Crystal  Symmetry  System  Theory  Remark  Result
Cs2CaS2O8  R-3m  -  DFT-r2SCAN  -  volume 16.1 Å³ per atom
NbPt2  P6/mmm  at 12 GPa  vdW-DF-cx  -  lowest optical phonon at the zone centre (negative if imaginary) 44.84 cm⁻¹
Nb2 Ru3 Y1  P4/mmm  -  rev-vdW-DF2  -  volume 17.1 Å³ per atom
Al4 As3 In2 P3  P3m1  -  DFT-r2SCAN  -  volume 23.4 Å³ per atom
Al3 In3 P5 Sb1  Cm  -  DFT-HSE06  -  volume 24.3 Å³ per atom
Cs1 K1 Li2 Te4 Zr1  P2  -  DFT-r2SCAN  -  lowest optical phonon at the zone centre (negative if imaginary) 25.22 cm⁻¹; mean electronic relative permittivity 4.410; long-wavelength refractive index (mean over directions) 2.100
Co1 P2 Ru1 Y1  F222  -  DFT-r2SCAN  -  volume 14.5 Å³ per atom
Ba1 N3 V1  Cmcm  -  DFT-PBEsol  -  formation energy -0.94 eV per atom
Mg7In  Fm-3m  -  SOGGA  -  volume 22.4 Å³ per atom
As4 B1 In4 P1  Imm2  -  PET-OMat-S (machine-learned potential)  -  lowest optical phonon at the zone centre (negative if imaginary) -152.4 cm⁻¹
Ge3 S4 Se4 Si1  Imm2  -  rev-vdW-DF2  doubtful: it includes the strain energy of another functional's geometry  energy of mixing from SiSSe and GeSSe in the Cmmm structure 1.475 meV/atom
Al1 Au1 Y4 Zn2  R-3m  -  r2SCAN+D3(BJ)  -  formation energy -0.56 eV per atom